First-principles data

LiRaFeF₆ (P312) by r2SCAN => largest single-site spin moment (m_max) 4.169 μB
M′-type SmTaO₄ by r2SCAN => largest single-site spin moment (m_max) 4.921 μB
K2NaCrF6 (Fm-3m), (110) surface, 5.8 Å film by HISS => largest single-site spin moment (m_max) 2.545 μB
Gd₂O₃, (112̄0)-oriented slab, about 7 Å thick by HISS => largest single-site spin moment (m_max) 6.904 μB
CuMoO4-III (P-1), (001) surface, 5.8 Å film by PBEsol (remark: not the ground state; doubtful: two programs disagree under PBEsol) => largest single-site spin moment (m_max) 0.527 μB
CrBr₂ (P4₂/mnm) by PBEsol+U => largest single-site spin moment (m_max) 3.596 μB
eulytine (Bi₄Si₃O₁₂), rhenium substituting for bismuth, 1 in 8 by PBEsol (remark: doubtful: the result may have an error that comes from the set-up or the analysis) => largest single-site spin moment (m_max) 1.146 μB
Al3P2As (P-4m2), neutral Al-on-As antisite, 48-atom cell by mTASK => largest single-site spin moment (m_max) 0.228 μB